| Crystal | Symmetry | Functional | Absorption of a small sphere in water (400 to 700 nm) [μm²/μm³] | Absorption of a small sphere in water (700 to 1350 nm) [μm²/μm³] |
|---|---|---|---|---|
| TaPd12Ga3 | P4/mmm | DFT (r2SCAN) | 12 | 3.1 |
| HfPdAl | Pnma | DFT (r2SCAN) | 20 | 5.4 |
| Ni5Zn4In | P4/mmm | DFT (r2SCAN) | 26 | 6.1 |
| Sr2CuAu4Ga3 | P-4m2 | DFT (r2SCAN) | 24 | 4.7 |
| Zr3InN | Pmmm | DFT (r2SCAN) | 15 | 5.2 |
| Hf6RuAs2 | P-62m | DFT (r2SCAN) | 14 | 4.3 |
| In4Sn3 | R-3m | DFT (r2SCAN) | 5.1 | 1.5 |
| LaBi2F11 | Ibam | DFT (r2SCAN) | 2.6 | 20 |
| TiNiRhGa | I-4m2 | DFT (r2SCAN) | 9.7 | 3.6 |
| YNbSi | P4/nmm | DFT (r2SCAN) | 12 | 5.0 |
| Ta5W4Ru | P4/mmm | DFT (r2SCAN) | 13 | 4.2 |
| Rh2PdIn4 | I4/mmm | DFT (r2SCAN) | 23 | 8.2 |
| Y3GeO2 | Immm | DFT (r2SCAN) | 22 | 14 |
| Ca2Cu3GaGe4 | P-4m2 | DFT (r2SCAN) | 14 | 6.2 |
| InTaI6 | C2/m | r2SCAN+rVV10 | 15 | 8.6 |
| CaNi5As3 | Cmcm | DFT (r2SCAN) | 24 | 5.7 |
| Gd3Sn7 | Cmmm | DFT (r2SCAN) | 13 | 3.8 |
| MgCu4Ge2 | R-3m | DFT (r2SCAN) | 19 | 4.0 |
| TiFeAl2 | F-43m | DFT (r2SCAN) | 12 | 3.1 |
| CaMgZnAl | F-43m | DFT (r2SCAN) | 16 | 3.7 |
| BaSrNiO4 | I4mm | r2SCAN+U | 22 | 16 |
| Zr2PtAl2 | P4/mbm | DFT (r2SCAN) | 13 | 3.7 |
| Zr2V3Co | R-3m | DFT (r2SCAN) | 12 | 2.8 |
| LaSc2Ge4 | Immm | DFT (r2SCAN) | 12 | 6.5 |